Te2O5(100)/Ca2Ge(001) by r2SCAN+rVV10 with HSE06 band edges -> ΔEv (film relative to the substrate) -2.98 eV, ΔEc (film relative to the substrate) -0.345 eV
Cu2GeS3(010) on top of cubic ZnS(110) by r2SCAN+rVV10 -> W_sep 1.29 J/m², closest atomic contact across the interface 2.29 Å, interface dipole potential 0.435 eV